DFT results

With B2GP-PLYP-D3(BJ)//ωB97X-D3(BJ), we obtain for gaseous SiF3(hmds) (name: (bis(trimethylsilyl)amino)trifluorosilane) (remark: not checked against measurements; the ion is at best metastable; a dipole-bound anion wouldn't show in this basis) an EA_adiab of -0.86 eV.